Calculated properties

Q: What does GGA-PBEsol give for the (101) surface of CuO (space group P42/mmc) (5.0 Å film)?
A: The mean distance to the closest neighbouring atom is 1.836 Å, the z$_{max}$ − z$_{min}$ of the slab's atomic positions is 3.508 Å and the minimum interatomic distance is 1.813 Å.

Task: estimate the GGA-PBEsol result for the (110) surface plane of HfTiRuCu (space group P4mm) (d$_{slab}$ = 4.4 Å).
Answer: mean distance to the closest neighbouring atom 2.490 Å, z$_{max}$ − z$_{min}$ of the slab's atomic positions 2.312 Å and minimum interatomic distance 2.421 Å

Q: What does GGA-PBE give for a (001) film of MoNi (about 11 Å thick ({001} on the underlying tetragonal axes), with Mn for the outermost Mo)?
A: The mean distance to the closest neighbouring atom is 2.532 Å, the z$_{max}$ − z$_{min}$ of the atomic positions is 9.146 Å and the nearest-neighbor distance between a substituted site and the rest of the film is 2.518 Å.

Task: estimate the LDA result for the (11-20) surface plane of zinc silicon nitride (ZnSiN$_2$) (space group R3m) (d$_{slab}$ = 7.6 Å).
Answer: mean distance to the closest neighbouring atom 1.749 Å, z$_{max}$ − z$_{min}$ of the slab's atomic positions 6.740 Å and minimum interatomic distance 1.629 Å

Task: estimate the GGA-PBEsol result for the (100) surface plane of Cd$_5$S$_2$Se$_2$Te (space group Imm2) (d$_{slab}$ = 4.3 Å).
Answer: mean distance to the closest neighbouring atom 2.522 Å, z$_{max}$ − z$_{min}$ of the slab's atomic positions 3.265 Å and minimum interatomic distance 2.448 Å

Task: estimate the GGA-PBEsol result for the (001) surface plane of Ba$_2$CuO$_3$ (space group Immm) (d$_{slab}$ = 13.0 Å).
Answer: mean distance to the closest neighbouring atom 2.181 Å, z$_{max}$ − z$_{min}$ of the slab's atomic positions 10.29 Å and minimum interatomic distance 1.890 Å

Task: estimate the GGA-PBEsol result for the (11-20) surface plane of Ge$_3$C (space group R3m) (d$_{slab}$ = 7.2 Å).
Answer: mean distance to the closest neighbouring atom 2.089 Å, z$_{max}$ − z$_{min}$ of the slab's atomic positions 6.849 Å and minimum interatomic distance 1.927 Å

Q: What does GGA-PBE give for the (001) surface plane of potassium fluoride (KF) (space group Fm-3m) (d$_{slab}$ = 8.1 Å)?
A: The mean distance to the closest neighbouring atom is 2.694 Å, the z$_{max}$ − z$_{min}$ of the slab's atomic positions is 5.407 Å and the minimum interatomic distance is 2.684 Å.

Q: What does GGA-PBEsol give for the (110) surface plane of CoAuSb$_4$ (space group P2/m) (d$_{slab}$ = 6.3 Å)?
A: The mean distance to the closest neighbouring atom is 2.485 Å, the z$_{max}$ − z$_{min}$ of the slab's atomic positions is 4.277 Å and the minimum interatomic distance is 2.432 Å.

Task: estimate the GGA-PBEsol result for the (11-20) surface of KSbO3 (space group R-3) (10.8 Å film).
Answer: mean distance to the closest neighbouring atom 2.100 Å, z$_{max}$ − z$_{min}$ of the slab's atomic positions 10.73 Å and minimum interatomic distance 1.859 Å

Task: estimate the GGA-PBEsol result for the (110) surface plane of titanium mononitride (TiN) (d$_{slab}$ = 8.9 Å).
Answer: mean distance to the closest neighbouring atom 2.032 Å, z$_{max}$ − z$_{min}$ of the slab's atomic positions 7.372 Å and minimum interatomic distance 1.975 Å

Task: estimate the GGA-PBEsol result for a (110) film of SnPtTe4 (about 11 Å thick ({100} on the underlying cubic axes), with Hf for the outermost Pt).
Answer: mean distance to the closest neighbouring atom 2.746 Å, z$_{max}$ − z$_{min}$ of the atomic positions 9.227 Å and nearest-neighbor distance between a substituted site and the rest of the film 2.739 Å

Q: What does GGA-PBEsol give for the (100) surface plane of IrCo$_6$ (space group C2/m) (d$_{slab}$ = 8.2 Å)?
A: The mean distance to the closest neighbouring atom is 2.405 Å, the z$_{max}$ − z$_{min}$ of the slab's atomic positions is 7.499 Å and the minimum interatomic distance is 2.356 Å.

Q: What does GGA-PBE give for the (010) surface plane of Fe$_3$CoNi$_2$ (space group C2/m) (d$_{slab}$ = 5.4 Å)?
A: The mean distance to the closest neighbouring atom is 2.411 Å, the z$_{max}$ − z$_{min}$ of the slab's atomic positions is 3.648 Å and the minimum interatomic distance is 2.352 Å.

Q: What does GGA-PBE give for the (10-10) surface of 6H-ZnS (space group P63mc) (11.1 Å film)?
A: The mean distance to the closest neighbouring atom is 2.269 Å, the z$_{max}$ − z$_{min}$ of the slab's atomic positions is 10.51 Å and the minimum interatomic distance is 2.104 Å.

Task: estimate the GGA-PBEsol result for the (11-20) surface plane of PtSeTe (space group P3m1) (d$_{slab}$ = 3.9 Å).
Answer: mean distance to the closest neighbouring atom 2.504 Å, z$_{max}$ − z$_{min}$ of the slab's atomic positions 2.691 Å and minimum interatomic distance 2.503 Å